Measurements on unstrained SrFeO3 (perovskite, Pm-3m) find an ordered moment of 2.7 μB (for Fe, 77 K, helical spin structure). HSE06 gives cubic perovskite strontium ferrate(IV) ((111) in-plane biaxial strain of +1%) a near-Fermi-level density of states (DOS, window half-width ≈ 0.2 eV) of 0.068 states/eV per atom, a spin polarization near the Fermi level of 100 % and a maximum site-projected spin moment of 3.702 Bohr magnetons.
r²SCAN gives trigonal CsKNaSb (space group P-3m1) (remark: without LO-TO splitting) a highest optical phonon frequency at Γ of 143 cm^-1.
HSE06 predicts that TaHf7N4 (space group P3m1) (+1.6% biaxial strain in the (0001) plane, other dimensions held) has a calculated E_gap of 0.00 eV.
HSE06 predicts that monoclinic In2Al6N4Sb3As (space group Cm) has a near-Fermi-level density of states (DOS, window half-width ≈ 0.4 eV) of 0.077 states/eV per atom.
rMS-RPBEl gives tetragonal NpCuNO (space group P4/nmm) a near-Fermi-level density of states (DOS, window half-width ≈ 0.2 eV) of 1.486 states/eV per atom, a spin polarization near the Fermi level of 99.98 % and a maximum site-projected spin moment of 3.217 Bohr magnetons.
r²SCAN gives cubic NbPtCu4 (space group F-43m) ((001) in-plane biaxial strain of +1.2%) a crystal density of 11.51 g/cm3, an average nearest-neighbour interatomic distance of 2.520 angstrom, a shortest center-to-vertex distance in the Pt coordination polyhedron of 2.783 angstrom, a distance from Pt to its farthest first-shell neighbor of 2.940 angstrom and a perpendicular strain ε_⊥ along the (001) normal of -1.047 %.
r²SCAN+D3(BJ) gives C6H6S6 (space group P21/c) (at 4.5 GPa) an average electron effective mass of 1.37 m_e.
HSE06 gives hexagonal CoNiMn2 (space group P-6m2) (remark: doubtful: the run may have ended in a false, metastable or unconverged electronic or spin state) a near-Fermi-level density of states (DOS, window half-width ≈ 0.2 eV) of 0.889 states/eV per atom, a Hill shear modulus of 121.1 GPa, an E_VRH of 318.7 GPa and an elastic stiffness c44 of 107.5 GPa.
mBEEF predicts that orthorhombic WRu2Pt (space group Amm2) ((001) in-plane biaxial strain of -1%) has a near-Fermi-level density of states (DOS, window half-width ≈ 0.2 eV) of 0.635 states/eV per atom, an E_strain of 4.950 meV per atom and a mean in-plane stress (negative in compression) of -5.477 GPa.
r²SCAN predicts that rhombohedral MgCd6S7 (space group R3m) has an average electron effective mass of 0.18 m_e.
PET-OMat-S (machine-learned potential) gives tetragonal Mg4Bi2N (space group I4/mmm) a lowest optical phonon frequency at Γ (imaginary shown as negative) of 56.76 cm^-1.
PBEsol predicts that tetragonal Sr2Pd4As3Pb (space group P-4m2) ((110) in-plane biaxial strain of -1.5%) has an average volume per atom of 20.4 Å³ per atom.
MACE-MPA-0 (machine-learned potential) predicts that tetragonal Sr3Ga2O6 (space group I4/mmm) has an average volume per atom of 14.1 Å³ per atom.
PBEsol predicts that tetragonal VCu (space group P4/mmm) (using the VRh cell parameters) has a bulk elastic modulus of 128 GPa.
HSE06 predicts that La2ScFeO6 (space group P-6m2) has a calculated E_gap of 2.18 eV.
HSE06 gives elpasolite cesium sodium scandium chloride ((001) in-plane biaxial strain of -2%) a calculated E_gap of 5.53 eV.
LDA gives Ba2LuBiO6 (space group C2/m) (remark: doubtful: it includes the strain energy of another functional's geometry) an E_f of -2.77 eV/atom.
HSE06 gives trigonal Cs2MnF6 (caesium hexafluoromanganate(IV)) (space group P-3m1) (+2% biaxial strain in (0001), no Poisson relaxation) a total magnetic moment per atom of 0.33 Bohr magnetons per atom.
r²SCAN predicts that tetragonal Au2In4Sn (space group I4mm) has an a-axis lattice constant of 3.301 angstrom, a c lattice constant of 29.96 angstrom, a crystal density of 9.886 g/cm3, an average nearest-neighbour interatomic distance of 3.028 angstrom, a shortest center-to-vertex distance in the In coordination polyhedron of 2.973 angstrom and a distance from In to its farthest first-shell neighbor of 3.750 angstrom.
HSE06 gives trigonal K2AgF3 (space group P-3m1) an average volume per atom of 17.9 Å³ per atom.
LAK predicts that orthorhombic Pb2GeHgTe4 (space group Cmmm) has a near-Fermi-level density of states (DOS, window half-width ≈ 0.2 eV) of 0.310 states/eV per atom.
PET-MAD-S 1.6 (machine-learned potential) predicts that trigonal Ge4Si7C (space group P3m1) ((0001) in-plane biaxial strain of +0.75%) has an average volume per atom of 19.5 Å³ per atom.
LDA predicts that monoclinic CuGeS3 (space group P21/m) has a near-Fermi-level density of states (DOS, window half-width ≈ 0.2 eV) of 0.273 states/eV per atom.
HSE06 predicts that tetragonal Ba3In2O6 (space group I4/mmm) has a reflectance at 589 nm of 11.88 %, a refractive index at 589 nm of 2.052, a 589 nm extinction coefficient of 0.000, a refractive index at 193 nm of 2.283 and a 193 nm extinction coefficient of 0.406.
r²SCAN predicts that Pb3ZnTaNbO9 (space group P3m1) has a hole effective mass m_h* harmonically averaged over directions of 0.797 m_e.
PBEsol gives PdNiCuSb (space group Pmmm) a near-Fermi-level density of states (DOS, window half-width ≈ 0.2 eV) of 0.687 states/eV per atom and a Fermi-surface average of v_F of 4.472 10⁵ m/s.
LDA predicts that orthorhombic ordered Cd0.5Hg0.5S0.5Se0.5 (space group Ima2) has an average volume per atom of 26.4 Å³ per atom.
MACE-MPA-0 (machine-learned potential) predicts that hexagonal Sc2GeN (space group P63/mmc) has a lowest optical phonon frequency at Γ (imaginary shown as negative) of 79.97 cm^-1.
rMS-RPBEl predicts that monoclinic Hf4Pt3Au (space group Pm) has a near-Fermi-level density of states (DOS, window half-width ≈ 0.2 eV) of 0.479 states/eV per atom.
LDA predicts that V3Ga (space group P63/mmc) (remark: without LO-TO splitting) has a highest optical phonon frequency at Γ of 308 cm^-1.
PBEsol+SOC gives MnCoAl2 (space group P4/mmm) (on the lattice of MnCoZn2) a total magnetic moment per atom of 0.77 Bohr magnetons per atom.
HSEsol gives rhombohedral Ti3VMoN5 (space group R3m) an average volume per atom of 9.0 Å³ per atom.